We ran transition-state theory on rev-vdW-DF2//r2SCAN+rVV10 on the reaction O-H* + SiMe3(NMe2) → O-SiMe3* + HNMe2 (SiMe3(NMe2) = (dimethylamino)trimethylsilane) on a-Al2O3 with an OH site density of 7.2 sites/nm² (10 Pa gas pressure, 1.11 nm² cell) (remark: not checked against measurements; one patch of a glass that a learned potential made; the slab has a lower form) and found that its Arrhenius activation energy for desorption of the gaseous product at 250 °C is 0.70 eV and its log10 of the desorption rate constant of the gaseous product in s⁻¹ at 250 °C is 10.5.

We ran transition-state theory on r2SCAN+rVV10 on the reaction MoF4(μ-O)* + H2 → MoHF3(μ-O)* + HF on Si(100)-(2×1), with one H on each dimer atom, carrying the product of MoOF4 → MoOF4* (with new covalent bonds, with further changes of bonds) (10 Pa gas pressure, 1.18 nm² cell) (remark: not checked against measurements; other bonds change too; the precursor's own reaction is doubtful) and found that its Arrhenius activation energy for desorption of the gaseous product at 250 °C is 0.29 eV, its log10(A_des / s⁻¹) for the gaseous product at 250 °C is 15.6 and its log10 of the desorption rate constant of the gaseous product in s⁻¹ at 250 °C is 12.8.

We ran transition-state theory on optB88-vdW//r2SCAN+rVV10 on the reaction O-H* + Ni(dmap)2 → O-Ni(dmap)* + Hdmap (Ni(dmap)2 = bis(1-dimethylamino-2-propoxo)nickel) at a full inhibitor layer of (dimethylamino)trimethylsilane (bound by SiMe3(NMe2) + H* → SiC3H9* + C2H7N; 0.7 per nm²) on methylated amorphous SiO2 with 2.8 Si-CH3/nm² and 1.4 OH/nm² (model of SiOCH) (10 Pa gas pressure, 1.45 nm² cell) (remark: not checked against measurements; one patch of a glass that a learned potential made; the slab may have a lower form; with estimated vibrations) and found that its Arrhenius activation energy for desorption of the gaseous product at 250 °C is 1.18 eV and its log10 of the desorption rate constant of the gaseous product in s⁻¹ at 250 °C is 8.1.

When the reaction C6H15OSi* + H2O → C6H16OSi + OH* at a full inhibitor layer of butyl(dimethylamino)dimethylsilane (bound by SiMe2(nBu)(NMe2) + H* → SiC6H15* + C2H7N; 2.5 per nm²) on a-HfO2 with an OH site density of 6.7 sites/nm² (10 Pa gas pressure, 1.19 nm² cell) is calculated with transition-state theory on optB88-vdW//r2SCAN+rVV10 (remark: r2SCAN+rVV10 missed its lab check on layers' densities and losses; one patch of a glass that a learned potential made; other bonds change too), the Arrhenius activation energy for desorption of the gaseous product at 250 °C is 1.27 eV and the log10 of the desorption rate constant of the gaseous product in s⁻¹ at 250 °C is 7.4.